DFT results

Ru(0001) slab with an ordered (2×2) overlayer of O adatoms in threefold hcp positions (¼ monolayer), surface Ru atom (bonded to 9 Ru, and to O of the adsorbate; 1.2 Å below the adsorbate-free surface's top heavy atom) beside reacted N2O (split into N2 (on Ru) and O (on Ru)), coverage 0.99 per nm² by r2SCAN on r2SCAN+rVV10 geometries (remark: other products may be lower) => net Bader charge of the ruthenium atom in the ground state 0.25 e, Ru Bader charge (core-hole state, incl. hole charge) -0.06 e